DFT results

compound & symmetry & system & method & result \\
\hline
HfWTi2Si4 & Pm & -3% biaxial strain in the (001) plane & DFT-PBEsol & mean density of states in a window of roughly ±0.2 eV centred on E_F 0.491 states/eV per atom; E_strain 26.11 meV/atom; average in-plane stress (σ_xx + σ_yy)/2 (tensile > 0) -9.216 GPa \\
rock-salt cadmium(II) oxide & - & at 16 GPa & DFT-PBEsol & mean density of states in a window of roughly ±0.2 eV centred on E_F 0.034 states/eV per atom \\
NiGe & F-43m & - & LAK & mean density of states in a window of roughly ±0.2 eV centred on E_F 0.504 states/eV per atom; mean magnitude of the group velocity on the Fermi surface 8.231 10⁵ m/s \\
ordered PdGe0.5Si0.5 & P21/m & +1.5% shear, axes [001] and [100] & DFT-PBE & mean density of states in a window of roughly ±0.2 eV centred on E_F 0.295 states/eV per atom \\